Simulation summary

crystal	symmetry	case	functional	remark	result
Al2Au	Fm-3m, cubic	free-standing [100] NW (diameter 0.48 nm), 6 atoms/cell, cell formula Al4Au2, 300 K, I ∥ wire axis	PBEsol on rescaled r²SCAN geometries	not checked against measurements	conductance in the ballistic limit (Fermi energy shifted by -0.2 eV) 1.95 G₀; conductance in the ballistic limit (Fermi energy shifted by -0.1 eV) 2.07 G₀; conductance in the ballistic limit (Fermi energy shifted by +0.1 eV) 2.62 G₀; conductance in the ballistic limit (Fermi energy shifted by +0.2 eV) 3.00 G₀
VSi2	P6222, hexagonal	free-standing [0001] NW (diameter 0.61 nm), 15 atoms/cell, cell formula V5Si10, 300 K, I ∥ wire axis	PBEsol on rescaled r²SCAN geometries	not checked against measurements; partly reconstructed from the ideal cut; functionals differ widely on its moments; its moments gain little, and may vanish with more k-points	ballistic conductance 1.51 G₀; ballistic Landauer conductance per cross-sectional area G/A 0.396 ×10¹⁵ S/m²; bulk-normalized ballistic conductance per area 0.906; relative conductivity σ/σ_bulk (constant-τ approximation, same τ for both) 0.529; majority-spin fraction of the ballistic conductance 46 %
Pt2Si	I4/mmm, tetragonal	free-standing [110] NW (diameter 0.8 nm), 18 atoms/cell, cell formula Pt12Si6, 300 K, I ∥ wire axis	RPBE on rescaled r²SCAN geometries	not checked against measurements; very sensitive to the Fermi level	conductance in the ballistic limit (Fermi energy shifted by -0.2 eV) 2.35 G₀; conductance in the ballistic limit (Fermi energy shifted by -0.1 eV) 1.62 G₀; conductance in the ballistic limit (Fermi energy shifted by +0.1 eV) 1.96 G₀; conductance in the ballistic limit (Fermi energy shifted by +0.2 eV) 2.36 G₀
Re	P63/mmc, hexagonal	free-standing [2-1-10] NW (diameter 0.64 nm), 6 atoms/cell, 300 K, I ∥ wire axis	DFT-r2SCAN	not checked against measurements	conductance in the ballistic limit (Fermi energy shifted by -0.2 eV) 5.03 G₀; conductance in the ballistic limit (Fermi energy shifted by -0.1 eV) 5.01 G₀; conductance in the ballistic limit (Fermi energy shifted by +0.1 eV) 5.37 G₀; conductance in the ballistic limit (Fermi energy shifted by +0.2 eV) 5.12 G₀
Al2Cu	I4/mcm, tetragonal	free-standing [110] NW (diameter 1.48 nm), 102 atoms/cell, cell formula Al68Cu34, 300 K, I ∥ wire axis	DFT-r2SCAN	not checked against measurements	conductance in the ballistic limit (Fermi energy shifted by +0.2 eV) 11.8 G₀
Al3Ni2	P-3m1, trigonal	free-standing [0001] NW (diameter 1.06 nm), 32 atoms/cell, cell formula Al19Ni13, 300 K, I ∥ wire axis	PBEsol on rescaled r²SCAN geometries	not checked against measurements	ballistic conductance 8.97 G₀; ballistic Landauer conductance per cross-sectional area G/A 0.784 ×10¹⁵ S/m²; bulk-normalized ballistic conductance per area 1.70; relative conductivity σ/σ_bulk (constant-τ approximation, same τ for both) 1.14
Ti	P63/mmc, hexagonal	free-standing [10-10] NW (diameter 0.78 nm), 14 atoms/cell, 300 K, I ∥ wire axis	DFT-r2SCAN	not checked against measurements; partly reconstructed from the ideal cut; a lower magnetic state may have been missed; magnetic here, unlike the bulk, perhaps spuriously; functionals differ widely on its moments	conductance in the ballistic limit (Fermi energy shifted by -0.2 eV) 6.72 G₀; conductance in the ballistic limit (Fermi energy shifted by -0.1 eV) 5.65 G₀; conductance in the ballistic limit (Fermi energy shifted by +0.1 eV) 3.47 G₀; conductance in the ballistic limit (Fermi energy shifted by +0.2 eV) 3.28 G₀
AlOs	Pm-3m, cubic	free-standing [111] NW (diameter 0.96 nm), 28 atoms/cell, cell formula Al14Os14, 300 K, I ∥ wire axis	PBEsol on rescaled r²SCAN geometries	not checked against measurements; functionals differ widely on its moments	ballistic conductance 6.90 G₀; ballistic Landauer conductance per cross-sectional area G/A 0.737 ×10¹⁵ S/m²; bulk-normalized ballistic conductance per area 0.529; relative conductivity σ/σ_bulk (constant-τ approximation, same τ for both) 0.155; majority-spin fraction of the ballistic conductance 46 %
NbAs	I41md, tetragonal	free-standing [100] NW (diameter 1.65 nm), 42 atoms/cell, cell formula Nb21As21, 300 K, I ∥ wire axis	DFT-r2SCAN	not checked against measurements; partly reconstructed from the ideal cut; magnetic here, unlike the bulk, perhaps spuriously; its moments gain little, and may vanish with more k-points	ballistic conductance 6.37 G₀; ballistic Landauer conductance per cross-sectional area G/A 0.230 ×10¹⁵ S/m²; bulk-normalized ballistic conductance per area 4.56; relative conductivity σ/σ_bulk (constant-τ approximation, same τ for both) 1.77; majority-spin fraction of the ballistic conductance 53 %
OsSi	Pm-3m	free-standing 0.87 nm diameter [111] nanowire, 24 atoms per repeat, as Os12Si12, 300 K, current along the wire	DFT-r2SCAN	not checked against measurements; another spin state competes	conductance in the ballistic limit (Fermi energy shifted by -0.2 eV) 8.70 G₀; conductance in the ballistic limit (Fermi energy shifted by -0.1 eV) 8.48 G₀; conductance in the ballistic limit (Fermi energy shifted by +0.1 eV) 4.98 G₀; conductance in the ballistic limit (Fermi energy shifted by +0.2 eV) 4.10 G₀
RhSi	P213, cubic	free-standing [100] NW (diameter 1.69 nm), 82 atoms/cell, cell formula Rh41Si41, 300 K, I ∥ wire axis	RPBE on rescaled r²SCAN geometries	not checked against measurements; partly reconstructed from the ideal cut	ballistic conductance 2.85 G₀; ballistic Landauer conductance per cross-sectional area G/A 0.0959 ×10¹⁵ S/m²; bulk-normalized ballistic conductance per area 0.939; relative conductivity σ/σ_bulk (constant-τ approximation, same τ for both) 0.350